* a 5-layer stack of MoS2 in AbA BcB CbC BcB AbA stacking, sites lettered from the bottom, anions in capitals: DFT (LDA) (remark: not checked against measurements) in-plane lattice parameter a constrained to the monolayer value 3.120 Å, electrostatic potential of the top vacuum region relative to the bottom one 0.0 mV, 2D electric polarization along the upward surface normal 0.000 pC/m
* 5-layer stack of WSe2 in AbA BcB CaC AcA CaC stacking, stacking listed bottom to top, anions in uppercase: r²SCAN+rVV10 in-plane lattice parameter a constrained to the monolayer value 3.303 Å
* 5-layer stack of WS2 in AbA CaC BcB CbC BaB stacking, stacking listed bottom to top, anions in uppercase: r²SCAN+rVV10 in-plane lattice parameter a constrained to the monolayer value 3.173 Å
* parallel bilayer BN on the sliding pathway with initial state Ab Bc and final state Ab Ca, under -2% biaxial strain, stacking listed bottom to top, anions in uppercase: rev-vdW-DF2 (remark: not checked against measurements) lattice constant set equal to that of the correspondingly strained monolayer 2.459 Å, electrostatic potential step change (top − bottom, in vacuum) -242.3 mV, switchable 2D polarization (half the absolute change in out-of-plane dipole moment per unit area) 1.072 pC/m, monolayer 2D elastic constant C11 328.9 N/m, monolayer 2D elastic constant C12 90.1 N/m